First-principles data

According to DFT (r2SCAN), a (111)-oriented Cr4C3N surface (No. 42) (without spin polarization) has an E_surf of 3.45 J/m².
According to DFT (r2SCAN), a (10-1)-oriented Mg4Al11Ge4BN20 surface (No. 1) has an E_surf of 1.89 J/m².
At the DFT (r2SCAN) level, the (110) surface of Sr2AlRhO6 (Fm-3m) shows an E_surf of 1.38 J/m².
According to DFT (r2SCAN), the (111) surface of GaSiSb (P41212) (remark: may be polar) has an E_surf of 0.80 J/m².
At the r2SCAN+rVV10 level, the (001) surface of ZnIn2Ga2As4Te (Cm) shows an E_surf of 0.79 J/m².
According to DFT (r2SCAN), the (302) surface of HfZr5N8 (P21/m) (remark: may be polar) has an E_surf of 1.90 J/m².
According to DFT (r2SCAN), a (31-1)-oriented Hf2Mo2C3 surface (No. 12) has an E_surf of 1.96 J/m².
According to DFT (r2SCAN), a (01-2)-oriented SmHgW2O8 surface (No. 2) has an E_surf of 0.52 J/m².
According to DFT (r2SCAN), a (001)-oriented stannite-type CZSiS surface (remark: may be polar) has an E_surf of 1.50 J/m².
At the r2SCAN+rVV10 level, the (102) surface of KLiMgSbP (P4/nmm) shows an E_surf of 0.62 J/m².
According to DFT (r2SCAN), a (110)-oriented ordered Ge0.5Si0.5O2 surface (No. 13) has an E_surf of 1.50 J/m².
When SiC (phase not stated) is measured, the mean surface energy is 2.8 J/m² (ceramic). At the DFT (r2SCAN) level, the (10-10) surface of SiC (P63) shows an E_surf of 2.77 J/m².
According to DFT (r2SCAN), a (20-23)-oriented MoTc2C2 surface (No. 194) has an E_surf of 3.30 J/m².
According to DFT (r2SCAN), a (211)-oriented BaPbNbVO6 surface (No. 216) (remark: perhaps lowered by a distortion) has an E_surf of 0.99 J/m².
At the DFT (r2SCAN) level, a (311)-oriented MnRh2O4 surface (No. 227) shows an E_surf of 1.63 J/m².
At the DFT (r2SCAN) level, a (010)-oriented ordered Hf0.3Ti0.7O2 surface (No. 14) shows an E_surf of 1.03 J/m².
According to DFT (r2SCAN), a (103)-oriented Sr2Mn2OSe2F2 surface (No. 139) has an E_surf of 0.65 J/m².
According to r2SCAN+rVV10, a (102)-oriented Se8S surface (No. 13) has an E_surf of 0.18 J/m².
According to DFT (r2SCAN), a (102)-oriented HgAl2SiSb4 surface (No. 82) has an E_surf of 0.52 J/m².
At the r2SCAN+rVV10 level, a (001)-oriented K2CuV2O7 surface (No. 113) shows an E_surf of 0.42 J/m².
At the DFT (r2SCAN) level, the (100) surface of Sc6Ti2O13 (Amm2) shows an E_surf of 1.23 J/m².
According to r2SCAN+rVV10, the (110) surface of AgAlTe2 (I-42d) has an E_surf of 0.43 J/m².
According to DFT (r2SCAN), a (0001)-oriented YZnSn surface (No. 194) has an E_surf of 1.26 J/m².
At the DFT-PBEsol level, the (110) surface of Dy3PbB (Pm-3m) shows an E_surf of 1.31 J/m².
According to r2SCAN+rVV10, a (21-31)-oriented FrPbAt3 surface (No. 167) has an E_surf of 0.24 J/m².
At the DFT (r2SCAN) level, the (01-1) surface of Y2Sc2Te3Se2S2 (P-1) shows an E_surf of 0.29 J/m².
According to r2SCAN+rVV10, a (01-12)-oriented SnBi2Sb2 surface (No. 166) has an E_surf of 0.50 J/m².
At the r2SCAN+rVV10 level, a (311)-oriented SbSe2 surface (No. 12) shows an E_surf of 0.35 J/m².
At the DFT (r2SCAN) level, the (001) surface of Ti4NbC3N2 (I4/mmm) shows an E_surf of 1.38 J/m².
At the r2SCAN+rVV10 level, a (100)-oriented Rb2LiSbF6 surface (No. 225) shows an E_surf of 0.22 J/m².
At the DFT (r2SCAN) level, a (01-15)-oriented Sc6WO12 surface (No. 148) shows an E_surf of 1.33 J/m².
At the DFT (r2SCAN) level, the (01-11) surface of MgBe2V2O8 (P-3) shows an E_surf of 0.55 J/m².